According to vdW-DF2, SiCl<sub>2</sub> over a complete fcc-hollow H adlayer on Ru(0001) (intact molecule, surface coverage 0.99 nm^-2) (remark: a bond of the surface opens) has a shortest interfacial Si-Ru bond, adsorbate Si to substrate Ru of 2.39 Å.